Within PET-OMat-S (machine-learned potential), a neutral Ge-on-Ta antisite in Ta6AlGe in Pm-3 (32-atom cell, from the pure elements) is found to have a defect formation energy of 0.12 eV. The neutral Ga vacancy in Nb₂GaC in R3m (pure-element reservoirs, 28-atom supercell) was studied in r2SCAN, where its defect formation energy equals 2.80 eV. Within PBEsol, the neutral Ba vacancy in BaIrGa₂ in P6₃/mmc (pure-element reservoirs, 32-atom supercell) is found to have a defect formation energy of 2.66 eV. The neutral Ti self-interstitial in Ti₃InN₂ in P6₃/mmc (pure-element reservoirs, 48-atom supercell) was studied in OFR2 (remark: doubtful: it includes the strain energy of another functional's geometry), where its defect formation energy equals 5.87 eV.